First-principles data

a free-standing (-111) film of 6 cation layers cut from monoclinic (P21/c) ZrO2, bare, doped with 2 Lu for Zr and 1 O vacancy per 44 Å² cell, dopants in the outermost cation layer | r2SCAN+rVV10 (remark: not checked against measurements; the k-mesh can miss a band edge; 4f levels left out) | ionization potential (IP) at the face nearest the dopants: 6.07 eV | far-side ionization potential (IP): 6.85 eV | electron affinity (EA) at the face closest to the dopants: 2.16 eV | electron affinity of the far surface: 2.94 eV | calculated band-gap energy (counting any surface states): 3.91 eV
F absorbed interstitially just under the Sc-terminated ScSi(010) surface, axes c < a < b, the most weakly bound atom of an adsorbed layer of 5.2 F atoms/nm² (3 per cell), with the others left on the surface, most stable site up to 2.15 Å deep | rev-vdW-DF2 | F z-coordinate relative to the top atoms of the clean slab (positive towards vacuum): -1.64 angstrom | F–Si nearest-neighbour distance: 2.05 angstrom | F–Sc nearest-neighbour distance: 2.12 angstrom | distance between F and its nearest F neighbour in the adsorbed layer: 3.90 angstrom | QTAIM charge of F: -0.93 e
InP (F-43m) with Ca on 1.56% of the In sites (3.1×10²⁰ cm⁻³), periodic array of neutral dopants, at the undoped r2SCAN+rVV10 lattice, no spin-orbit coupling | TASK on r2SCAN geometries (remark: the same calculation in HSE06 missed its lab check) | calculated doping-induced band gap change between the host-like band edges: 0.016 eV
LiNbO3 [R3c], LiNbO3-type structure, in compression along [0001], other stresses relaxed | r²SCAN (remark: past the first instability in r2SCAN) | minimum Christoffel stiffness over all directions and polarizations (16% strain in compression): -1.2 GPa
gas-phase ligand exchange between ReCl5 and Zn(C2H5)2 to form Re(C2H5)Cl4 and Zn(C2H5)Cl | PBE0-D3(BJ)//ωB97X-D3(BJ) (ωB97X-V for some structures) (remark: not checked against measurements; strong spin-orbit coupling is left out) | molar reaction enthalpy ΔrH at T = 298 K: -117.3 kJ mol⁻¹
rock salt AlN with Mg on 8.33% of the cation sites and Ge on 8.33% of the cation sites, stress-free, one quasi-random Al40Mg4Ge4N48 cell | r2SCAN+rVV10 | volume per cation site: 16.80 Å3
GaN (P63mc) with Pb on 6.25% of the Ga sites (2.7×10²¹ cm⁻³), periodic array of neutral dopants, at the undoped r2SCAN lattice, no spin-orbit coupling | LAK on r2SCAN geometries (remark: not checked against measurements; a negative gap means that bands overlap; its carriers are neither clearly free nor bound) | calculated Eg between filled and empty bands (doped supercell, sampled k-points): -0.521 eV
O vacancy near the interface of orthorhombic Hf0.5Zr0.5O2(100) on amorphous Al2O3, 2.8 Å into the orthorhombic Hf0.5Zr0.5O2 from interface 2, at a site bonded to 2 Hf + 2 Zr | TASK (remark: one site in one model; the same calculation in HSE06 missed its lab check) | Et − EV (+2/+1, o-Hf0.5Zr0.5O2): 3.37 eV | Et − EV (+1/0, o-Hf0.5Zr0.5O2): 3.56 eV | Et − EV (0/-1, o-Hf0.5Zr0.5O2): 4.78 eV | Et − EV (-1/-2, o-Hf0.5Zr0.5O2): 5.08 eV
the aqueous equilibrium [Zr(C2H3O2)(OH)(H2O)5]²⁺ + C2H4O2 ⇌ [Zr(C2H3O2)2(H2O)4]²⁺ + 2 H2O, ligand, in any protonation state: acetate | ωB97M-V/SMD//B3LYP-D4 with no outer waters (remark: not checked against measurements, and ωB97M-V/SMD's mean absolute error on binding constants is 9.3 log units) | logarithm of the equilibrium constant (log_10 K) at 25 °C: 2.0 | ΔG° of reaction at 25 °C: -11.4 kJ mol⁻¹
θ-alumina, nearest-neighbor F_O–Mg_Al pair, in its lowest form at each charge | HSEsol (remark: not checked against measurements) | defect relaxation volume for q = 0: 5.4 Å3 | dE_f/dε for biaxial strain in the (001) plane, tension positive, q = 0: -122 meV/% | strain derivative of the defect formation energy under uniaxial tension along [100], charge state 0: -24 meV/%
ZrSi2 [Cmcm], O trapped at a vacancy of Zr, O next to 2 Si, including the vacancy's formation, O taken from H2O with release of H2, removed Zr referred to the pure element | PBEsol on rescaled r2SCAN geometries (remark: not checked against measurements) | heat of solution without zero-point correction: 4.34 eV | E_sol incl. r2SCAN ZPE: 4.12 eV
zinc blende indium phosphide, nearest-neighbor Mg_In–P_In pair, charge -1, C1 symmetry, local vibrational mode: the 7th highest of 14 found about its light atoms, mostly of atoms other than the defect's P and Mg, in a phonon gap | r²SCAN (remark: its lab check passed, but had no case like this; further local modes may be missing) | harmonic vibrational wavenumber: 274 1/cm | harmonic frequency with ²⁶Mg replacing ²⁴Mg at the defect's Mg site: 274 1/cm
Mg-doped rock-salt BaO (2 Mg replacing Ba in 16 formula units), one quasi-random cell, stress-free, space group Cm, pseudocubic axes a ≤ b ≤ c | r2SCAN+rVV10 (remark: not checked against measurements; includes local shifts around the defects) | average Ba polar off-centering along a: 0.084 angstrom | mean polar displacement Δ_Ba along b: 0.084 angstrom | mean Ba polar displacement along the c axis: 0.117 angstrom | ionic polarisation using formal charges: 21.3 μC/cm2
Ga_Zn-doped Zn2SnO4 (P4122) at 12.5% site fraction, 3.1×10²¹ Ga/cm³, periodic array of neutral dopants, site beside 6 O, at the undoped r2SCAN lattice, site symmetry 2 | r²SCAN (remark: not checked against measurements; another form is close in energy, and other methods may prefer it) | mean Ga nearest-neighbour bond length: 2.025 angstrom | min. NN distance of Ga: 1.979 angstrom | d_max(Ga–NN): 2.101 angstrom | magnitude of the Ga off-centring from the lattice site: 0.04 angstrom | average nearest-neighbor distance of the replaced atom in the undoped crystal: 2.123 angstrom | average linear lattice strain if the cell were allowed to relax: 0.350 %
aqueous conversion of [Co(C2H5O7P2)(H2O)3] (octahedral, quintet, ligand bound by 1 alcohol O and 2 phosphoryl O, protonated at phosphoryl O ×2) to [Co(C2H5O7P2)(H2O)4] (octahedral, quintet, ligand bound by 2 phosphoryl O, protonated at phosphoryl O ×2), balanced by liquid water; ligand, in any protonation state: 1-hydroxyethane-1,1-diphosphonate | PBE0-D3(BJ)/SMD//B3LYP-D4 with no outer waters (remark: not checked against measurements; a ligand is largely a radical, so the oxidation state is only formal) | Gibbs energy change under standard-state conditions at 25 °C: 11.3 kJ mol⁻¹
Rh [Fm-3m], kink in the step along [011] on the (100) surface, unreconstructed, from the vicinal (11 -2 1) surface with kinks 8.0 Å apart and terraces 9.8 Å wide, mean over the Rh atoms with 7 neighbours within 3.20 Å | GGA-PBEsol | displacement u⊥ from the bulk lattice site (normal to the vicinal plane, positive outwards): -0.14 angstrom | average bond length change relative to bulk: -2.1 % | centroid of the occupied d-projected DOS with respect to EF: -2.33 eV
sphalerite-type cadmium telluride, nearest-neighbor Ag_Cd–Cl_Te pair, charge 0, atom: Cl with 3 Cd at 2.75 to 2.76 Å, part of the defect | HSE06 ΔSCF on r2SCAN geometries (remark: such values missed their lab check, which had only other elements) | Cl 2p core-level shift with respect to Cl_Te in the +1 charge state: -0.28 eV
Si-Br bond cleavage in Si(SiH3)3-Br (cluster model of halogen-etched Si) by aqueous HF2⁻, 3 further explicit waters, etchant at 1 mol/L, associative path | DLPNO-CCSD(T)/CBS//B3LYP-D4 plus ωB97M-V/SMD solvation (remark: this method missed its lab check; rough, as its top isn't a saddle) | overall free-energy barrier ΔG‡ (25 °C, largest climb from the reactants or any earlier minimum): 24.5 kJ mol⁻¹ | log10 of the per-bond transition state theory rate in s⁻¹ at 25 °C in 1 M etchant: 8.5
supported Bi_2 cluster on bare RuAl(110), lowest heaped or upright form | GGA-PBEsol | shortest Bi-Bi internuclear distance in the cluster: 2.74 angstrom | min. distance to a surface ruthenium atom: 2.69 angstrom | cluster net charge from Bader analysis: 0.06 e | net spin magnetization of the cluster by Hirshfeld partitioning: 0.7 μ_B | cluster adhesion energy referenced to the unrelaxed gas-phase cluster in its supported shape (positive means bound): 2.11 eV
(0001)-oriented GaN with NH2 (θ = 0.75) and NH3 (θ = 0.25) on separate top Ga atoms, after Br-for-NH2 substitution at an areal density of 1.0 × 10¹⁴ cm⁻², 1.05 nm² cell | r2SCAN+rVV10 (remark: the polar slab has an unscreened field) | mean net atomic charge (Bader) of added Br with 1 Ga neighbors: -0.62 e | average Br-Ga distance for added Br with 1 bonded Ga neighbors: 2.478 angstrom
the reaction CH3CH2OH* + Br* → CH3CH2O* + HBr* on Mo(110) precovered with 5.3 Br per nm², 1.12 nm² cell | RPBE//rev-vdW-DF2 (remark: the layer rearranges into a higher form than its reference, and a lower one may exist) | barrier height from the separately adsorbed reactants: 1.47 eV | transition-state energy relative to the separately adsorbed products: 0.31 eV | change in transition-state energy from the clean surface, with both energies relative to the gas: 0.95 eV
tetragonal rutile tin dioxide, Ru_Sn, charge 0, spin 1, about D2h symmetry, nucleus: O with 1 Ru at 1.99 Å and 2 Sn at 2.10 Å, 1.99 Å from the atom with the most spin, mean of 2 alike | HSE06 | net p-electron spin within the atom's projector augmented-wave sphere: 0.054 electrons
ZnTe (F-43m) with a substitutional indium concentration of 1.1×10²¹ cm⁻³ (6.25% of the zinc sublattice), periodic array of neutral dopants, at the undoped r2SCAN+rVV10 lattice, no spin-orbit coupling | HSE06 on r2SCAN geometries (remark: not checked against measurements; its carriers are neither clearly free nor bound) | calculated mean energy of the majority-spin In s level in the gap above the valence band edge: 1.89 eV | calculated lower edge of the majority-spin In s in-gap level relative to the valence band maximum: 1.76 eV | calculated upper band edge of the in-gap In s level (majority spin) above the VB edge: 1.93 eV | percent occupancy of the majority-spin In s level in the forbidden gap: 100 % | In projection of the majority-spin In s-like in-gap band: 34 %
α-cristobalite SiO2(101) with 4.9 single silanols per nm², reaction O-SiH(NMe2)(OH)* + H2O → O-SiH(OH)2* + HNMe2 (co-reactant's ligand exchange; following O-H* + SiH(NMe2)3 → O-SiH(NMe2)2* + HNMe2 and then O-SiH(NMe2)2* + H2O → O-SiH(NMe2)(OH)* + HNMe2; the grafted Si is bonded to one O of the surface), 1.63 nm² cell | RPBE//r2SCAN+rVV10 (remark: r2SCAN+rVV10 missed its lab check on barriers; a higher saddle may lie on the way) | activation energy Ea measured from the adsorbed state: 0.84 eV | energy of the activated complex with the isolated reactants taken as zero: 0.38 eV